{"compound": "Ge₃SbGaTe₆", "space_group": "R3m", "method": "HSE06 hybrid DFT", "remark": "doubtful: it includes the strain energy of another functional's geometry", "ΔHf [eV/atom]": -0.09}
{"compound": "Sr2MgTeO6", "space_group": "C2/m", "method": "DD-RSH-CAM", "theoretical smallest direct gap [eV]": 6.378}
{"compound": "CdZn₅STe₅", "space_group": "Cm", "method": "HSE06 hybrid DFT", "maximum zone-centre vibrational frequency of the computational cell [cm^-1]": 286.1}
{"compound": "intermetallic Ag₈Al", "space_group": "I4/mmm", "system": "under biaxial strain of +3% in the (110) plane, other dimensions fixed", "method": "HSE06 hybrid DFT", "near-Fermi-level density of states (DOS, window half-width ≈ 0.2 eV) [states/eV per atom]": 0.248, "E_strain [meV per atom]": 17.48, "direction-averaged in-plane stress σip (positive for tension) [GPa]": 4.901}
{"compound": "Ba2Zn3", "space_group": "Immm", "system": "on the lattice of Ca2Zn3", "method": "r2SCAN+D4", "near-Fermi-level density of states (DOS, window half-width ≈ 0.2 eV) [states/eV per atom]": 0.480}
{"compound": "potassium lithium zirconium fluoride (KLiZrF₆)", "space_group": "P312", "method": "SCAN+rVV10", "ΔHf [eV/atom]": -3.70}
{"compound": "intermetallic CoNiCu₄", "space_group": "P4/mmm", "method": "EAM (force field)", "volume per atom [Å³/atom]": 11.6}
{"compound": "intermetallic Pt₅Pd₃", "space_group": "R3̄m", "method": "PET-MAD-S 1.6 (machine-learned potential)", "lowest optical phonon frequency at Γ (imaginary shown as negative) [cm^-1]": 92.81}
{"compound": "Ge₄SnSSe₄", "space_group": "R3m", "system": "uniaxial strain ∥ [11̄00]: +0.75%", "method": "PET-MAD-S 1.6 (machine-learned potential)", "remark": "without LO-TO splitting", "highest-frequency Γ mode without LO–TO splitting [cm^-1]": 258}
{"compound": "ordered In₀.₅Al₀.₅Bi", "space_group": "I4̄2d", "method": "PET-MAD-S 1.6 (machine-learned potential)", "G_VRH [GPa]": 21.63, "Hill-averaged Young's modulus [GPa]": 55.22, "C11 [GPa]": 59.74, "C12 [GPa]": 31.65, "C13 [GPa]": 31.55, "C33 [GPa]": 61.38}
{"compound": "MgRhZn", "space_group": "Pm", "method": "r2SCAN meta-GGA", "volume per atom [Å³/atom]": 14.8}
{"compound": "Mg4CdS5", "space_group": "I-4m2", "method": "r2SCAN meta-GGA", "electron band mass [m0]": 0.29}
{"compound": "MgGaAlSeS2Te", "space_group": "P1", "system": "+1.6% biaxial strain in the (001) plane", "method": "r2SCAN meta-GGA", "volume per atom [Å³/atom]": 25.9}
{"compound": "intermetallic VNb", "space_group": "Cmmm", "system": "constrained to the TaNb lattice", "method": "MS-B86bl", "near-Fermi-level density of states (DOS, window half-width ≈ 0.2 eV) [states/eV per atom]": 2.030, "avg. Fermi velocity vF [10⁵ m/s]": 3.455}
{"compound": "yttrium scandium indium nitride (YSc₄InN₆)", "space_group": "P3̄m1", "method": "r2SCAN0", "theoretical smallest direct gap [eV]": 3.286}
{"compound": "BiSe", "space_group": "Fm-3m", "method": "r2SCAN meta-GGA", "near-Fermi-level density of states (DOS, window half-width ≈ 0.2 eV) [states/eV per atom]": 0.746, "avg. Fermi velocity vF [10⁵ m/s]": 9.936}